## amorphous In-Zn mixed oxide with a molar In-to-Zn ratio of 1:5, O atom (bonded to 4 Zn; 3.05 Å from the defect) at an O vacancy (charge +2; the missing O was bonded to 4 Zn; nearest metals Zn at 2.2 Å, Zn at 2.2 Å, Zn at 2.3 Å, Zn at 2.6 Å and In at 2.9 Å)
LAK on r2SCAN geometries results
remark: such values missed their lab check; a learned potential made the glass
quadrupole coupling C_Q of ¹⁷O: 4.10 MHz

## amorphous In-Ga mixed oxide with a molar In-to-Ga ratio of 2:1, O atom (bonded to 3 In and 1 Ga; 3.84 Å from the defect) at an O vacancy (charge +2; the missing O was bonded to 3 In; nearest metals In at 2.2 Å, In at 2.3 Å, In at 2.5 Å, In at 3.4 Å and In at 3.4 Å)
LAK on r2SCAN geometries results
remark: such values missed their lab check; a learned potential made the glass
quadrupole coupling C_Q of ¹⁷O: -2.47 MHz

## amorphous Ga-Zn mixed oxide with a molar Ga-to-Zn ratio of 5:1, O atom (bonded to 2 Ga and 1 Zn at 1.83 to 2.02 Å), defect-free, melt-quenched sample 8
r2SCAN with semicore states results
remark: such values missed their lab check; a learned potential made the glass
quadrupole coupling C_Q of ¹⁷O: 5.47 MHz

## amorphous Ga-Zn mixed oxide with a molar Ga-to-Zn ratio of 2:1, O atom (bonded to 3 Ga; 2.62 Å from the defect) at an O vacancy holding one H (charge -1; as H on metal; the missing O was bonded to 2 Ga and 1 Zn; nearest metals Ga at 1.6 Å, Zn at 1.8 Å, Ga at 3.1 Å, Zn at 3.4 Å and Ga at 3.5 Å)
HSE06 on r2SCAN geometries results
remark: such values missed their lab check; a learned potential made the glass; metals trap two of the electrons
quadrupole coupling C_Q of ¹⁷O: 4.79 MHz

## amorphous In-Ga oxide (In:Ga = 1:5), O atom (bonded to 1 In and 2 Ga at 1.82 to 2.23 Å), defect-free, quenched sample 3
LAK on r2SCAN geometries results
remark: such values missed their lab check; a learned potential made the glass
quadrupole coupling C_Q of ¹⁷O: -3.46 MHz

## amorphous In-Zn mixed oxide with a molar In-to-Zn ratio of 1:2, O atom (bonded to 2 In and 2 Zn; 3.20 Å from the defect) at interstitial H (charge -1; as a hydroxyl; nearest metals In at 2.4 Å, Zn at 2.5 Å, Zn at 2.5 Å, In at 2.6 Å and Zn at 3.4 Å)
LAK on r2SCAN geometries results
remark: such values missed their lab check; a learned potential made the glass; it may ionize in a larger cell; metals trap two of the electrons, and in HSE06 such forms are almost never as stable as charge +1
quadrupole coupling C_Q of ¹⁷O: -2.40 MHz

## a-InGaZnO (In:Ga:Zn = 3:2:1), O atom (bonded to 3 In and 1 Zn; 3.18 Å from the defect) at an O vacancy holding two H (charge 0; as two H on metals; the missing O was bonded to 1 In, 1 Ga and 1 Zn; nearest metals Ga at 1.8 Å, Zn at 1.9 Å, In at 2.2 Å, Ga at 3.2 Å and Ga at 3.5 Å)
LAK on r2SCAN geometries results
remark: such values missed their lab check; a learned potential made the glass
quadrupole coupling C_Q of ¹⁷O: 2.06 MHz

## amorphous In-Zn mixed oxide with a molar In-to-Zn ratio of 5:1, O atom (bonded to 2 In and 1 Zn; 2.66 Å from the defect) at interstitial H (charge -1; as H on metal; nearest metals In at 1.8 Å, In at 1.9 Å, Zn at 2.2 Å, Zn at 3.5 Å and In at 3.5 Å)
LAK on r2SCAN geometries results
remark: such values missed their lab check; a learned potential made the glass; usually not the lowest form at this charge
quadrupole coupling C_Q of ¹⁷O: 2.52 MHz

## amorphous In2O3, O atom (bonded to 3 In; 3.13 Å from the defect) at an O vacancy (charge +2; the missing O was bonded to 3 In; nearest metals In at 2.1 Å, In at 2.2 Å, In at 2.4 Å, In at 2.8 Å and In at 3.3 Å)
LAK on r2SCAN geometries results
remark: such values missed their lab check; a learned potential made the glass
quadrupole coupling C_Q of ¹⁷O: 6.25 MHz

## a-InGaZnO (In:Ga:Zn = 1:4:1), O atom (bonded to 1 In and 2 Ga; 2.78 Å from the defect) at an O vacancy (charge 0; the missing O was bonded to 1 In and 2 Ga; nearest metals Ga at 1.3 Å, In at 1.9 Å, Ga at 2.0 Å, Zn at 3.3 Å and Ga at 3.4 Å)
LAK on r2SCAN geometries results
remark: such values missed their lab check; a learned potential made the glass; the sign means little, as η is near 1
quadrupole coupling C_Q of ¹⁷O: -3.37 MHz

## a-InGaZnO (In:Ga:Zn = 1:2:1), O atom (bonded to 1 In and 2 Ga at 1.82 to 2.15 Å), defect-free, melt-quenched sample 7
LAK on r2SCAN geometries results
remark: such values missed their lab check; a learned potential made the glass
quadrupole coupling C_Q of ¹⁷O: 5.95 MHz

## a-InGaZnO4 cooled at a rate of 3 × 10¹² K/s, O atom (bonded to 1 In, 1 Ga and 2 Zn; 3.75 Å from the defect) at interstitial H (charge -1; as H on metal; nearest metals In at 1.8 Å, Zn at 2.5 Å, Ga at 2.9 Å, In at 3.1 Å and Ga at 3.1 Å)
LAK on r2SCAN geometries results
remark: such values missed their lab check; a learned potential made the glass; usually not the lowest form at this charge; includes a lasting rearrangement of the glass; the sign means little, as η is near 1
quadrupole coupling C_Q of ¹⁷O: -3.04 MHz

## a-InGaZnO (In:Ga:Zn = 2:3:1), O atom (bonded to 1 In, 2 Ga and 1 Zn at 1.85 to 2.33 Å), defect-free, melt-quenched sample 4
LAK on r2SCAN geometries results
remark: such values missed their lab check; a learned potential made the glass
quadrupole coupling C_Q of ¹⁷O: 2.43 MHz

## amorphous Ga-Zn oxide (Ga:Zn = 1:2), O atom (bonded to 1 Ga and 3 Zn; 3.72 Å from the defect) at an O vacancy holding one H (charge -1; as H on metal; the missing O was bonded to 1 Ga and 3 Zn; nearest metals Zn at 1.7 Å, Ga at 1.9 Å, Zn at 1.9 Å, Zn at 2.0 Å and Zn at 3.5 Å)
LAK on r2SCAN geometries results
remark: such values missed their lab check; a learned potential made the glass; it may ionize in a larger cell; metals trap two of the electrons, and in HSE06 such forms are almost never as stable as charge +1
quadrupole coupling C_Q of ¹⁷O: -2.70 MHz

## amorphous In-Zn mixed oxide with a molar In-to-Zn ratio of 2:1, O atom (bonded to 3 In and 1 Zn at 1.92 to 2.64 Å), defect-free, melt-quenched sample 3
LAK on r2SCAN geometries results
remark: such values missed their lab check; a learned potential made the glass
quadrupole coupling C_Q of ¹⁷O: 2.28 MHz

## amorphous Ga-Zn mixed oxide with a molar Ga-to-Zn ratio of 1:5, O atom (bonded to 1 Ga and 2 Zn; 1.59 Å from the defect) at interstitial H (charge -1; as a hydroxyl; nearest metals Zn at 2.4 Å, Ga at 2.4 Å, Zn at 2.5 Å, Zn at 2.7 Å and Zn at 2.7 Å)
LAK on r2SCAN geometries results
remark: such values missed their lab check; a learned potential made the glass; metals trap two of the electrons, and in HSE06 such forms are almost never as stable as charge +1; includes a lasting rearrangement of the glass
quadrupole coupling C_Q of ¹⁷O: 3.66 MHz

## amorphous In-Ga mixed oxide with a molar In-to-Ga ratio of 1:2, O atom (bonded to 1 In and 2 Ga at 1.85 to 2.21 Å), defect-free, melt-quenched sample 8
LAK on r2SCAN geometries results
remark: such values missed their lab check; a learned potential made the glass
quadrupole coupling C_Q of ¹⁷O: 4.59 MHz

## amorphous In-Ga-Zn oxide (In:Ga:Zn = 10:1:1), O atom (bonded to 3 In; 3.86 Å from the defect) at interstitial H (charge -1; as H on metal; nearest metals In at 1.9 Å, In at 2.1 Å, Ga at 2.3 Å, Ga at 2.6 Å and In at 2.8 Å)
r2SCAN results
remark: such values missed their lab check; a learned potential made the glass; usually not the lowest form at this charge
quadrupole coupling C_Q of ¹⁷O: 5.19 MHz
field-gradient asymmetry η: 0.49

## a-InGaZnO (In:Ga:Zn = 2:1:2), O atom (bonded to 1 In and 2 Ga; 2.64 Å from the defect) at an O vacancy (charge +2; the missing O was bonded to 2 In, 1 Ga and 1 Zn; nearest metals Ga at 1.6 Å, Zn at 1.9 Å, In at 2.5 Å, In at 2.7 Å and In at 3.3 Å)
LAK on r2SCAN geometries results
remark: such values missed their lab check; a learned potential made the glass; includes a lasting rearrangement of the glass
quadrupole coupling C_Q of ¹⁷O: 6.38 MHz

## amorphous Ga2O3, O atom (bonded to 4 Ga; to 3 Ga without the defect; 2.11 Å from the defect) at an O vacancy holding one H (charge -1; as H on metal; the missing O was bonded to 3 Ga; nearest metals Ga at 1.7 Å, Ga at 1.7 Å, Ga at 2.0 Å, Ga at 3.3 Å and Ga at 3.3 Å)
HSE06 on r2SCAN geometries results
remark: such values missed their lab check; a learned potential made the glass; metals trap two of the electrons
quadrupole coupling C_Q of ¹⁷O: 3.47 MHz

## a-InGaZnO (In:Ga:Zn = 2:1:3), O atom (bonded to 4 Zn; 2.51 Å from the defect) at an O vacancy holding one H (charge -1; as H on metal; the missing O was bonded to 2 In and 2 Zn; nearest metals In at 1.4 Å, In at 2.3 Å, Zn at 2.4 Å, Zn at 3.1 Å and Zn at 3.1 Å)
HSE06 on r2SCAN geometries results
remark: such values missed their lab check; a learned potential made the glass; it may ionize in a larger cell; metals trap two of the electrons, and in HSE06 such forms are almost never as stable as charge +1; the sign means little, as η is near 1
quadrupole coupling C_Q of ¹⁷O: 1.34 MHz

## a-InGaZnO (In:Ga:Zn = 3:1:1), O atom (bonded to 1 In and 2 Ga at 1.82 to 2.25 Å), defect-free, melt-quenched sample 7
r2SCAN with semicore states results
remark: such values missed their lab check; a learned potential made the glass
quadrupole coupling C_Q of ¹⁷O: 3.96 MHz

## a-InGaZnO (In:Ga:Zn = 4:1:1), O atom (neighbours Zn at 1.95 Å (which has 5 O), In at 2.17 Å (5 O), In at 2.20 Å (5 O), In at 2.29 Å (7 O); 2.58 Å from the defect) at interstitial H (charge -1; as H on metal; nearest metals Zn at 1.7 Å, In at 1.9 Å, In at 3.1 Å, Zn at 3.2 Å and In at 3.2 Å)
HSE06 on r2SCAN geometries results
remark: such values missed their lab check; a learned potential made the glass; usually not the lowest form at this charge
quadrupole coupling C_Q of ¹⁷O: 1.85 MHz
field-gradient asymmetry η: 0.70